Calculated properties

Calculations on Ge2ZrTiO6 (Pmm2, no. 25) with DFT (r2SCAN) yield a min. optical phonon freq. at Γ (imag. as negative) of -201.8 cm-1.

With SevenNet-l3i5 (machine-learned potential), we obtain for InGa3N4 (P-4m2, no. 115) a min. optical phonon freq. at Γ (imag. as negative) of 107.9 cm-1.

Calculations on Ca2CuNiO6 (P4/mmm, no. 123) with SevenNet-l3i5 (machine-learned potential) yield a min. optical phonon freq. at Γ (imag. as negative) of -85.00 cm-1.

Calculations on Cs2PdCuF6 (Fm-3m) with PET-MAD-S 1.6 (machine-learned potential) yield a min. optical phonon freq. at Γ (imag. as negative) of -225.1 cm-1.

With DFT (PBE), we obtain for CdTe (-3% axial strain in the [111] direction) a min. optical phonon freq. at Γ (imag. as negative) of 132.0 cm-1.

With DFT (r2SCAN), we obtain for rhombohedral LaAlO3 (+2.25% axial strain in the [11-20] direction) a min. optical phonon freq. at Γ (imag. as negative) of 55.46 cm-1.

With DFT (r2SCAN), we obtain for InGaN2 (P3m1, no. 156) a min. optical phonon freq. at Γ (imag. as negative) of 105.4 cm-1.

Calculations on Ge3Si (P-3m1, no. 164) (-0.8% axial strain in the [0001] direction) with RPBE yield a min. optical phonon freq. at Γ (imag. as negative) of 53.95 cm-1.

Calculations on MgCdZn2O4 (Amm2, no. 38) (+1.6% axial strain in the [010] direction) with vdW-DF-cx yield a min. optical phonon freq. at Γ (imag. as negative) of 32.64 cm-1.

With PET-OMat-S (machine-learned potential), we obtain for In3GaP4 (Cm, no. 8) (cell parameters taken from In3GaAs4) a min. optical phonon freq. at Γ (imag. as negative) of 59.47 cm-1.

Calculations on PdCoGeSi (Pm, no. 6) with PET-OMat-S (machine-learned potential) yield a min. optical phonon freq. at Γ (imag. as negative) of 108.0 cm-1.

With PBE+D3(BJ), we obtain for WSSe (R3m) a min. optical phonon freq. at Γ (imag. as negative) of 201.3 cm-1.